Calculated properties

crystal; theory; cohesive energy [eV per atom]
Heusler Co2FeGa; DFT (r2SCAN); 4.48